{"formula": "the product complex of the gas-phase ligand exchange WCl5 + Zn(C2H5)2 → W(C2H5)Cl4 + Zn(C2H5)Cl", "case": "doublet", "xc": "r²SCAN-D4//ωB97X-D3(BJ) (ωB97X-V for some structures)", "remark": "not checked against measurements; strong spin-orbit coupling is left out", "enthalpy relative to the separated reactants at 298 K [kJ/mol]": -147.0}
{"formula": "HCl adsorbed on bare bixbyite-structured In2O3(111)", "case": "coverage 0.56 per nm², reacted: split into Cl (on In) and H (on O), 1 Cl-H bond opened", "xc": "RPBE-D3//r²SCAN+rVV10", "remark": "not checked against measurements; other products may be lower", "reactive adsorption energy from the gas (negative if exothermic) [eV]": -2.30}
{"formula": "hexagonal lanthana", "case": "pair made of an Al-for-La substitution and a native O interstitial, charge-state-specific ground-state geometry", "xc": "HSE06", "remark": "the pair may not be bound; not checked against measurements", "minimum principal component of the elastic dipole tensor for q = 0 (positive = expansive) [eV]": -12.0, "intermediate eigenvalue of the elastic dipole tensor in charge state 0 (positive for lattice expansion) [eV]": -6.2, "largest eigenvalue of the defect force-dipole tensor at charge 0 (positive when the defect expands the lattice) [eV]": 3.6}
{"formula": "perovskite-type KNbO3", "case": "unstressed R3m structure, pseudo-cubic axes ordered a ≤ b ≤ c", "xc": "r²SCAN+rVV10", "remark": "not checked against measurements; one mode may be slightly unstable", "average Nb polar off-centering along a [Å]": 0.106, "mean polar off-centring of niobium along the b axis [Å]": 0.107, "mean Nb polar displacement along the c axis [Å]": 0.107}
{"formula": "*MoO(OH)Cl2 → *MoOCl2 + *OH on the Si-terminated (110) facet of Mo5Si3", "xc": "optB88-vdW//rev-vdW-DF2", "remark": "this method puts whole depositions too far uphill; a bond is so stretched that an adsorbate may be little more than its pieces", "reaction energy with each species adsorbed separately [eV]": -0.11}
{"formula": "aqueous conversion of [Mn(C6H4O2)(H2O)4] (octahedral, sextet, ligand bound by 2 phenolic O) to [Mn(C6H4O2)(H2O)3] (trigonal bipyramidal, sextet, ligand bound by 2 phenolic O)", "case": "balanced by liquid water; ligand, in any protonation state: catecholate", "xc": "LC-ωPBE-D3(BJ)/SMD//B3LYP-D4 with no outer waters", "remark": "not checked against measurements", "standard Gibbs energy change at 25 °C [kJ/mol]": -0.7}
{"formula": "gas-phase reaction BH3 + H2O → BH2(OH) + H2", "xc": "transition-state theory on PBE0-D3(BJ)", "remark": "not checked against measurements; the barrier from the reactants' complex may be much higher", "log10 of the pseudo-first-order rate constant in s⁻¹ at 100 Pa of co-reactant and 200 °C": 1.3, "log10 of the pseudo-first-order rate constant in s⁻¹ at 100 Pa of co-reactant and 300 °C": 1.6, "log10 of the pseudo-first-order rate constant in s⁻¹ at 100 Pa of co-reactant and 400 °C": 1.9}
{"formula": "amorphous In-Ga-Zn oxide (In:Ga:Zn = 1:2:1)", "case": "O atom (bonded to 2 In and 1 Ga; 3.80 Å from the defect) at an O vacancy holding one H (charge +1; as H on metal; the missing O was bonded to 1 In and 2 Ga; nearest metals Ga at 1.8 Å, In at 1.9 Å, Ga at 2.2 Å, Ga at 3.6 Å and Ga at 3.7 Å)", "xc": "HSE06 on r²SCAN geometries", "remark": "such values missed their lab check; a learned potential made the glass; includes a lasting rearrangement of the glass", "C_Q(¹⁷O) [MHz]": 5.23}
{"formula": "YAG (yttrium aluminum garnet)", "sg": "Ia-3d", "case": "Mg-for-Y substitution, using elemental reference phases for the atomic chemical potentials", "xc": "r²SCAN with HSE06 band edges", "remark": "not checked against measurements", "defect formation energy with EF halfway between the VBM and CBM [eV]": 4.10, "stable charge state q at midgap EF [e]": -1}
{"formula": "second transition state in the aqueous cleavage of the Si-O bond of SiF3-OAs(OH)2 (a cluster model of arsenic-doped oxide) by H3PO4", "case": "3 further explicit waters, etchant at 1 mol/L, associative path; at this point: Si-O forms", "xc": "ωB97M-V/SMD//B3LYP-D4", "Wiberg bond index of the Si–O bond to the leaving group": 0.64, "central Si atomic charge (IAO) [e]": 1.98, "IAO charge on the leaving O [e]": -0.96, "WBI(Si–O, forming)": 0.09}
{"formula": "alpha-cristobalite SiO2 (101) surface, single silanol coverage 4.9 /nm²", "case": "reaction O-AlMe(OiPr)* + H → O-Al(OiPr)* + CH4 (ligand's removal by a hydrogen atom; following O-H* + AlMe2(OiPr) → O-AlMe(OiPr)* + CH4; the grafted Al is bonded to one O and one OH of the surface), A = 1.63 nm² per surface cell", "xc": "RPBE//r²SCAN+rVV10", "remark": "not checked against measurements", "barrier height referenced to the adsorbed state [eV]": 0.73, "relative energy of the transition state (zero = separated reactants) [eV]": 0.83, "reverse barrier height with respect to the products in their adsorbed state [eV]": 1.87, "effective energy barrier including the desorption step (largest climb from any state to any later state) [eV]": 0.83}
{"formula": "an N dangling bond (backed by three Al) near the interface of Al2O3 on Al0.25Ga0.75N(0001)", "case": "1.1 Å into the Al0.25Ga0.75N from interface 2, the N face, (000-1), of Al0.25Ga0.75N against Al2O3, total charge +1, reaction: among the atoms of N-H + H on an anion, a step that breaks N-H, Al-O and O-H and forms N-H and O-H", "xc": "HISS", "remark": "one path at one site in one model; a more direct path may be much lower; not checked against measurements", "energy of the transition structure minus the summed energies of a lone neutral dangling bond, a gas-phase H2 molecule and a hole at the Al0.25Ga0.75N VB maximum [eV]": -3.52}
{"formula": "gaseous SiH3(iPr-amd)", "case": "name: (N,N'-diisopropylacetamidinato)silane", "xc": "binary-encounter-Bethe (BEB) theory on Hartree-Fock orbitals with an ωB97M-V threshold", "remark": "not checked against measurements", "total electron impact ionisation cross-section at 50 eV [Å²]": 26.2, "total electron impact ionisation cross-section at 70 eV [Å²]": 27.9, "total electron impact ionisation cross-section at 100 eV [Å²]": 27.3, "total electron impact ionisation cross-section at 200 eV [Å²]": 21.7, "total electron impact ionisation cross-section at 500 eV [Å²]": 12.7, "total electron impact ionisation cross-section at 1000 eV [Å²]": 7.67}
{"formula": "adatom of hydrogen on the TaSi2(10-12) surface terminated by silicon atoms", "case": "1.0 × 10¹⁴ H atoms/cm², lowest-energy position", "xc": "RPBE on rescaled rev-vdW-DF2 geometries", "remark": "the same calculation in rev-vdW-DF2 missed its lab check on pure metals", "adsorption energy of H relative to ½ H2(g) (negative = exothermic) [eV]": -0.21}
{"formula": "the aqueous conversion of [MoO2(HPO4)(H2PO4)(OH)(H2O)]²⁻ (distorted octahedral, singlet, ligand bound by 2 phosphoryl O, protonated at phosphoryl O ×3) to [MoO2(HPO4)(H2PO4)(OH)]²⁻ (square pyramidal, singlet, ligand bound by 2 phosphoryl O, protonated at phosphoryl O ×3)", "case": "balanced by liquid water; ligand, in any protonation state: phosphate", "xc": "r²SCAN-D4/SMD//B3LYP-D4 with no outer waters", "remark": "not checked against measurements", "standard Gibbs energy change at 25 °C [kJ/mol]": 3.7}
{"formula": "monolayer MoS2 with 0.7 O per nm² adsorbed", "case": "reaction O(g) → O(surface), surface area of 1.40 nm² per cell", "xc": "rev-vdW-DF2//r²SCAN+rVV10", "remark": "not checked against measurements", "average ΔE of reaction over the coverage range from zero to the present coverage [eV]": -3.63}
{"formula": "the transition state of the gas-phase silylation Nb((CH3)3CN)(N(CH3)2)3 + Si2H6 → Nb((CH3)3CN)(N(CH3)2)2(SiH3) + SiH3N(CH3)2", "case": "singlet path", "xc": "ωB97X-D3(BJ)", "Si···N separation in the nascent bond [Å]": 1.86, "Mayer bond order of the forming Si-N bond": 0.73}
{"formula": "(-111)-oriented monoclinic HfO2 after surface hydroxylation (2.3 × 10¹⁴ terminal and 2.3 × 10¹⁴ bridging OH groups/cm²)", "case": "C atom (bonded to O and 2 C) of intact adsorbed hexafluoroacetylacetone (enol), θ = 0.76 nm⁻²", "xc": "r²SCAN ΔSCF on r²SCAN+rVV10 geometries", "remark": "not checked against measurements; at best metastable, as a reacted form is lower; a bond of the surface opens", "C 1s core-level shift (CLS) with respect to the C atom of the free Hhfac molecule that is bonded to O and 2 C and lies 1.23, 1.43 and 1.54 Å from its heavy neighbours [eV]": -2.30, "initial-state part of the C 1s shift (relative to C bonded to O and 2 C in gaseous Hhfac, 1.23, 1.43 and 1.54 Å from its heavy neighbours) [eV]": -0.93, "final-state (screening) part of the C 1s shift (relative to C bonded to O and 2 C in gaseous Hhfac, 1.23, 1.43 and 1.54 Å from its heavy neighbours) [eV]": -1.37}
{"formula": "HfF3⁻ + NH2 channel of dissociative attachment to HfF3(NH2) in the gas phase", "xc": "CCSD(T)//ωB97X-D3(BJ)", "remark": "not checked against measurements", "thermochemical threshold at 0 K [eV]": 3.29}
{"formula": "B27 titanium monosilicide", "xc": "LAK", "remark": "not checked against measurements", "G/A (ballistic) across (001) [×10¹⁵ S/m²]": 0.224, "G/A (ballistic) across (100) [×10¹⁵ S/m²]": 0.230, "G/A (ballistic) across (010) [×10¹⁵ S/m²]": 0.246, "G/A (ballistic) across (110) [×10¹⁵ S/m²]": 0.240, "G/A (ballistic) across (101) [×10¹⁵ S/m²]": 0.232, "G/A (ballistic) across (011) [×10¹⁵ S/m²]": 0.243}
{"formula": "InAl7N8", "sg": "Cm", "case": "interstitial Fe, an ordered alloy", "xc": "r²SCAN with HSE06 band edges", "remark": "a lower state may be missing", "ZPL energy for hole capture by the 0 charge state [eV]": 3.43, "lattice relaxation energy for hole capture by the 0 charge state [eV]": 0.66, "emission linewidth at 300 K for hole capture by the 0 charge state [eV]": 0.56}
{"formula": "ion-pair process e⁻ + Fe(CO)2 → [Fe(CO)]⁻ + [CO]⁺ + e⁻ (gas phase)", "xc": "B2GP-PLYP-D3(BJ)//ωB97X-D3(BJ)", "remark": "not checked against measurements; spin-contaminated", "thermochemical threshold at 0 K [eV]": 15.21}
{"formula": "gaseous CHClBr2", "case": "name: dibromochloromethane", "xc": "r²SCAN-D4//ωB97X-D3(BJ)", "remark": "not checked against measurements", "adiabatic IE with rearrangement upon ionization [eV]": 9.92, "EA_ad (anion is a loosely bound fragment complex) [eV]": 1.49, "anion VDE (anion is a weakly bound complex of fragments) [eV]": 3.47}
{"formula": "C", "sg": "Fd-3m", "case": "interstitial Fe, charge -1, 1 unpaired electron, no free-carrier scattering, 1e20 defects/cm³", "xc": "r²SCAN + T-matrix and Boltzmann transport", "remark": "this method missed its lab check on dopants that give free carriers; leaves out scattering by the defect's spin or reorientation; rough, as its spin state depends on the k-points", "reduction in lattice thermal conductivity at 300 K [%]": 89, "300 K thermal resistivity rise due to defects [m K/kW]": 3.4}
{"formula": "GeRhSc", "sg": "P-62m", "case": "geometry optimized at the r²SCAN level", "xc": "PBEsol + Boltzmann transport with a constant relaxation time", "remark": "the same calculation in r2SCAN missed its lab check on Hall coefficients for a constant mean free path; the mean Hall coefficient's sign depends on the scattering that is assumed; so anisotropic that a polycrystal's value can lie far from the mean", "weak-field ordinary Hall coefficient at 295 K with the magnetic field along the a axis [×10⁻¹⁰ m³/C]": 3.61, "normal Hall coefficient at 295 K in a weak magnetic field parallel to c (negative for n-type conduction) [×10⁻¹⁰ m³/C]": -12.3, "direction-averaged ordinary low-field Hall coefficient RH at 295 K (negative for electrons) [×10⁻¹⁰ m³/C]": -1.71}
{"formula": "rock-salt hafnium mononitride", "sg": "Fm-3m", "xc": "optB88-vdW//rev-vdW-DF2", "remark": "not checked against measurements", "harmonic-phonon reaction enthalpy for formation from solid Hf and N2 gas (298 K, 1 bar) [eV/atom]": -1.871}
{"formula": "Si(100)-(2×1), with one H on each dimer atom", "case": "reaction Si-H* + Ru(C6H6)(chd) → Si-Ru(C6H6)(chd·H)* (Ru(C6H6)(chd) = (benzene)(1,3-cyclohexadiene)ruthenium), 1.18 nm² cell", "xc": "HSE06-D3(BJ)//r²SCAN+rVV10", "remark": "r2SCAN+rVV10 missed its lab check on barriers; a lower path may exist", "surface reaction barrier starting from the adsorbed state [eV]": 1.34, "ΔETS (vs. separated reactants) [eV]": 0.63}
{"formula": "F on O's site in amorphous In-Ga-Zn oxide (In:Ga:Zn = 4:1:1)", "case": "at an O site originally bonded to In at 2.12 Å, In at 2.15 Å, In at 2.17 Å, In at 2.20 Å", "xc": "HSE06", "remark": "a learned potential made the glass; not checked against measurements; one site in one model; includes a lasting rearrangement of the glass", "(+/-) charge transition level below the CBM [eV]": -1.06}
{"formula": "gas-phase electron–TeI2 collision process yielding the TeI⁺ fragment ion, a neutral I atom and 2 free electrons", "xc": "ωB97M-V//ωB97X-D3(BJ)", "remark": "not checked against measurements", "thermochemical threshold at 0 K [eV]": 9.87}
{"formula": "amorphous Al2O3 with 7.2 OH/nm²", "case": "reaction O-H* + AlMe2(OiPr) → O-AlMe(OiPr)* + CH4 (AlMe2(OiPr) = isopropoxodimethylaluminium) at a full inhibitor layer of aniline (bound by aniline + OH* → C6H6N* + H2O; 4.5 per nm²), A = 1.11 nm² per cell", "xc": "rev-vdW-DF2//r²SCAN+rVV10", "remark": "not checked against measurements; one patch of a glass that a learned potential made; the slab has a lower form", "ΔETS (vs. separated reactants) [eV]": 0.98, "surface reaction barrier starting from the adsorbed state [eV]": 1.45, "change in transition-state energy on inhibition, inhibited minus uninhibited, most favourable site on each surface [eV]": 2.58, "net reaction energy with reactants and products at infinite separation [eV]": -0.90}
{"formula": "the gas-phase dissociative electron attachment e⁻ + AlMe2(NHMe) → AlMe(NHMe) + CH3⁻", "xc": "r²SCAN-D4//ωB97X-D3(BJ)", "remark": "not checked against measurements", "thermochemical threshold at 0 K [eV]": 3.41}
{"formula": "interface between Si4O5N2 and Si(001)", "case": "Si dangling bond (backed by three Si, a model of the Pb1 centre) near the interface, 1.0 Å into the Si from interface 2, total charge +1, reaction: Si-H + H in a bond of the channel → bare Si + H2", "xc": "r²SCAN + transition-state theory with a kT/h prefactor", "remark": "one path at one site in one model; the H2 is bound to the site; the same calculation in HSE06 missed its lab check", "log10 k_−1 (k_−1 in s⁻¹, reverse step, ZPE-corrected) at 125 °C": 8.5, "log10 k_−1 (k_−1 in s⁻¹, reverse step, ZPE-corrected) at 400 °C": 10.5}